Simulation summary

Compound  Symmetry  System  Functional  Result
CrWB  Immm, No. 71  neutral vacancy on the Cr sublattice, 30-atom cell  HSE06  density of states within about 0.4 eV of the Fermi level 0.369 states/eV per atom
Ir4Cr5  I4/mmm, No. 139  -  MACE-MPA-0 (machine-learned potential)  energy of formation -0.1 eV/atom